First-principles data

When rock-salt LaSb (100) [Fm-3m, no. 225] is calculated with r²SCAN, the work function is 3.87 eV.
When ε-Bi2O3 (110) (on: anion) is calculated with r²SCAN, the H adsorption energy at an anion site is 0.56 eV.
When monoclinic Sc2Ni6Si (scandium nickel silicide) [C2/m, no. 12] is calculated with r²SCAN, the V/N is 12.6 Å3/atom.
When orthorhombic BiInO2 (bismuth indium oxide) [Imma, no. 74] is calculated with r2SCAN+rVV10, the V/N is 18.4 Å3/atom.
When the (211) surface of GdFeB4 [Pbam] is calculated with r²SCAN, the adsorption energy of intact NH3 (r²SCAN) is -1.01 eV.
We ran r2SCAN+rVV10 on gudmundite (FeSbS) and found that its volumetric mass density is 7.13 g/cm3, its E_compound − E_competing phases is 59 meV/atom and its cohesive energy per atom is 3.89 eV per atom. Measurements on it find a density of 6.72 g/cm³ (gudmundite).
We ran derived from r2SCAN+rVV10, and from the RPA on the lowest face (on RPBE's orbitals, with r2SCAN+rVV10's relaxation) on Mg2Si [Fm-3m] and found that its KIc (Griffith, RPA) is 0.414 MPa √m.
We ran HSE06+D3 on BiIn7Sb24S48 [Cm] and found that its V/N is 24.5 Å3/atom.
We ran PBEsol on triclinic Hf11N12 (hafnium nitride) [P-1, no. 2] and found that its G is 176 GPa and its tensile modulus is 433 GPa.
When a (100)-oriented surface of argyrodite (Ag8GeS6) is calculated with the study of adsorption in HSE06 (starting from r2SCAN's structures), the adsorption energy E_ads of CO calculated with the HSE06 hybrid functional is -0.24 eV.
We ran r2SCAN+rVV10 on monoclinic TlAuTe3 (thallium gold telluride) [P2_1/m, no. 11] and found that its V/N is 31.8 Å3/atom.
When α-CuV2O6 is calculated with r2SCAN+U+rVV10, the G is 50 GPa and the tensile modulus is 129 GPa.
We ran HSE06 on tetragonal ordered Mg0.5Cd0.5Se [P-4m2, no. 115] and found that its lowest formation energy of an AB + BA antisite defect pair is 0.00 eV.
We ran r²SCAN on orthorhombic Mn-Rh-Pb compound Mn2RhPb3 [Cmmm, no. 65] and found that its site magnetic moment (max.) is 3.93 μ_B, its μ_0M_s is 0.00 T, its absolute DOS spin polarization at EF is 0.00 % and its magnetic energy difference ΔE = E_other − EFM (lowest-energy other order) is -38 meV per magnetic atom.
We ran r²SCAN on LiMgAlSe3 [Cm] and found that its volumetric mass density is 3.38 g/cm3, its E_compound − E_competing phases is 25 meV/atom and its cohesive energy per atom is 3.73 eV per atom.
When a titanium-site vacancy (VTi) in orthorhombic Sc2TiO5 (scandium titanium oxide) [Cmc2_1, no. 36] is calculated with r2SCAN, against HSE06's band edges, the donor ionization energy ΔED from the conduction band edge is 3.70 eV, the EA − EV is 1.62 eV and the deepest defect level measured from the nearest band edge is 2.37 eV.
When orthorhombic Ti3GaN (titanium gallium nitride) [Cmcm, no. 63] is calculated with r²SCAN, the net magnetic moment μ is 0.00 μB per atom.
When rhombohedral TmBiO3 (thulium bismuth oxide) [R3c, no. 161] is calculated with HSE06 (remark: 4f levels left out), the calculated minimum direct energy gap is 4.65 eV and the calculated electronic band gap Eg with SOC included is 4.16 eV.
When Pt2Cu [Pnma] is calculated with r²SCAN, the net magnetic moment μ is 0.00 μB per atom.
When orthorhombic La-Pd-Sn compound LaPdSn (101) [Pnma, no. 62] is calculated with r²SCAN (remark: on (101), O next to La, H to La and Pd), the r2SCAN activation energy for dissociation of adsorbed H2O is 0.09 eV, the r2SCAN TS energy for H2O dissociation relative to the gas-phase molecule and clean surface is -0.868 eV and the EFS(H2O dissociation, adjacent fragments, r²SCAN) is -1.86 eV.
When zircon-type YVO4 (100) is calculated with the study of adsorption in HSE06+D4 (starting from r2SCAN's structures), the energy of adsorption of OH from the D4-corrected HSE06 hybrid functional is 2.26 eV.
When tetragonal Hf-Pd compound HfPd2 [I4/mmm, no. 139] is calculated with r²SCAN, the G is 44 GPa and the tensile modulus is 121 GPa.
We ran r²SCAN on an arsenic interstitial defect (As_i) in rhombohedral Y5Zr3N8 (yttrium zirconium nitride) [R-3m, no. 166] and found that its change in total magnetic moment of the cell on adding one As atom is 0.00 μ_B.
We ran HSE06 on monoclinic Ag2HgSnTe2S2 [C2, no. 5] and found that its calculated bandgap energy is 0.58 eV.